Simulation summary

formula; symmetry; system; functional; result
GdTaOs2; Fm-3m; -; r²SCAN; "highest magnetic moment on any atom 7.00 μ_B; magnetisation μ_0M 1.16 T; magnitude of the spin polarisation of the Fermi-level density of states 3 %; energy advantage of parallel spin alignment over the best alternative arrangement 4 meV per magnetic atom"
YAu; Pnma; -; GGA-PBE; "crystal density 9.82 g/cc; energy above the lowest-energy combination of other phases 7 meV atom⁻¹; E_coh 4.51 eV per atom; density of states at the Fermi level 0.85 per eV per atom"
C2CsN4Rb3; P-3m1; -; r²SCAN; mean atomic volume 23.9 A^3/atom
Mg2NiRu3Sn2; P-4m2; -; r²SCAN; enthalpy of formation -0.18 eV per atom
Cl6MgMn2; Pnnm; -; r2SCAN+U; mean atomic volume 22.4 A^3/atom
I2Pt2Se; I-4m2; -; HSE; theoretical bandgap energy 1.02 eV
F7Pb2; I4/m; -; r2SCAN+rVV10; total magnetic moment per atom 0.00 μB per atom
NaS2Tb; R-3m; -; r2SCAN+rVV10; "crystal density 4.56 g/cc; energy above the lowest-energy combination of other phases -135 meV atom⁻¹"
Al2CeRu3; P6/mmm; -; GGA-PBE; "crystal density 7.95 g/cc; energy above the lowest-energy combination of other phases 179 meV atom⁻¹; E_coh 5.61 eV per atom; density of states at the Fermi level 1.47 per eV per atom"
CCo2MgNi; P4/mmm; -; r²SCAN; mean atomic volume 10.9 A^3/atom
MgOsPtTi; F-43m; -; GGA-PBE; total magnetic moment per atom 0.00 μB per atom
Ca3FeO4; R-3m; transition: Curie; r2SCAN+U fit to orders; "paramagnetic Curie temperature θ_p by total-energy mapping of magnetic orders 89 K; spin-wave bandwidth from exchange constants fitted to magnetic orderings 17 meV"
Ti6CuGe2; P-62m; -; r²SCAN; total magnetic moment per atom 0.00 μB per atom
GdZr4C4N; P4/nmm; -; r²SCAN; enthalpy of formation -1.12 eV per atom
CHfO4; I41/amd; -; GGA-PBE; enthalpy of formation -2.23 eV per atom
SrCo5P3; Cmcm; -; r²SCAN; "crystal density 6.70 g/cc; energy above the lowest-energy combination of other phases 26 meV atom⁻¹; E_coh 4.55 eV per atom"